In5Al3Te8 in C2, #5
functional: PET-OMat-S (machine-learned potential)
bulk modulus K: 20 GPa

W2GeSi3 in Imma
functional: MACE-MPA-0 (machine-learned potential)
bulk modulus K: 276 GPa